Q: What does r²SCAN give for Ac2CuO4 (space group I4/mmm, no. 139)?
A: The shear modulus is 58 GPa and the Young's modulus is 151 GPa.

Task: estimate the RPBE result for the (100) facet of In2NZr6 (space group Fm-3m, no. 225).
Answer: adsorption energy of H by RPBE -0.98 eV

Q: What does r²SCAN give for the (110) facet of CaGa2Pd2 (space group Fddd, no. 70)?
A: The surface energy is 0.9 J/m2.

Task: estimate the HSE result for γ-InSe.
Answer: calculated least direct gap 1.15 eV and calculated band gap with spin-orbit coupling 1.12 eV
Experimentally, it has a smallest direct gap of 1.35 eV (rhombohedral) and a band gap of 1.32 eV (rhombohedral, indirect).

Task: estimate the r²SCAN result for Au2Ba4HfO8Sc2 (space group I4/mmm, no. 139).
Answer: formation energy -3.0 eV/atom

Q: What does r²SCAN give for Zr7RhInAl (space group P4/mmm)?
A: The volume is 21 Å³/atom.

Task: estimate the r²SCAN result for Dy9F11H4O15Pr6 (space group Amm2, no. 38).
Answer: bulk modulus 144 GPa

Q: What does HSE give for As2O5 (space group P2_1/c, no. 14)?
A: The calculated least direct gap is 3.36 eV and the calculated band gap with spin-orbit coupling is 3.30 eV.

Q: What does r²SCAN give for Sm3BeAlO7 (space group P63)?
A: The density is 6.53 g/cm³ and the energy above competing phases is 60 meV/atom.

Task: estimate the r²SCAN result for the (20-21) facet of Ca2IrSi3 (space group P6/mmm, no. 191).
Answer: surface energy 1.1 J/m2

Task: estimate the r²SCAN result for the (0001) facet of C4Zr5 (space group R-3m, no. 166).
Answer: adsorption energy of whole H2 in r2SCAN -0.17 eV

Task: estimate the r²SCAN result for the (211) facet of BaP4Rh2 (space group I4/mmm, no. 139).
Answer: surface energy 0.7 J/m2

Task: estimate the r²SCAN result for La9O20 (space group Cm, no. 8).
Answer: magnetic moment 0.0 μB/atom

Task: estimate the r²SCAN+rVV10 result for a neutral Cd-site vacancy in ordered Cd0.8Zn0.2Se (space group R3m, no. 160).
Answer: change of the net moment by a vacancy 0.00 μB

Q: What does r²SCAN+rVV10, without spin-orbit coupling, at 300 K give for BN (space group Fmm2, no. 42)?
A: The density-of-states mass of the electrons is 0.70 mₑ and the density-of-states mass of the holes is 1.64 mₑ.

Task: estimate the r²SCAN result for CoRu2Zn (space group P-6m2, no. 187).
Answer: bulk modulus 226 GPa

Task: estimate the r²SCAN result for the (10-14) facet of P3Ti2 (space group R-3m, no. 166).
Answer: work function 4.5 eV

Q: What does HSE give for CuMg2GaW4O16 (space group P2/c)?
A: The formation energy is -2.1 eV/atom.

Q: What does r²SCAN give for the (131) facet of N6Zr5 (space group C2/m, no. 12)?
A: The surface energy is 1.3 J/m2.

Q: What does r²SCAN give for Li3Ca3Y3Mg17Zn3H (space group R3m) (no spin)?
A: The calculated band gap is 0.0 eV.

Task: estimate the r²SCAN+rVV10 result for GeO32Ti12W2 (space group C2, no. 5).
Answer: volume 11 Å³/atom

Task: estimate the r²SCAN result for F4Rb2Sn (space group Pnma, no. 62).
Answer: formation energy -2.8 eV/atom

Q: What does r²SCAN give for NiO6W2 (space group P4_2/mnm, no. 136)?
A: The magnetic moment is 0.0 μB/atom.

Task: estimate the r²SCAN result for NbOsAs (space group F-43m).
Answer: bulk modulus 209 GPa